The (11-20) facet of Ti6GaC (titanium gallium carbide) in R-3, No. 148 (slab thickness = 11.6 Å) was studied in HISS (remark: doubtful: it includes the strain energy of another functional's geometry), where its surface energy equals 2.33 J/m². Within r2SCAN+rVV10, a Pb_In center (6-fold site) in CsIn3 intermetallic in F222, No. 22 (1-in-18 replacement) is found to have a substitution energy of 0.46 eV. Within GGA-PBEsol, Ca8As5Se in I-4, No. 82 is found to have a density of states within about 0.4 eV of the Fermi level of 0.486 states/eV per atom. The (110) facet of PtPd8As2 (platinum palladium arsenide) in C2/m, No. 12 (slab thickness = 3.8 Å) was studied in r²SCAN, where its mean distance to the nearest neighbour equals 2.421 Å, its distance between the film's outermost nuclei equals 3.086 Å and its shortest distance between two atoms equals 2.341 Å.